Calculated properties

* S$_{5}$SeSn$_{2}$Zr [P3m1], P-for-Se substitution (P$_\text{Se}$), substituted fraction x = 1/4: optB88-vdW (remark: doubtful: the moment doesn't fit the electron count, so bands are partly filled on this k-mesh) M$_{tot}$ per cell 0.778 Bohr magnetons, largest on-site spin moment 0.156 Bohr magnetons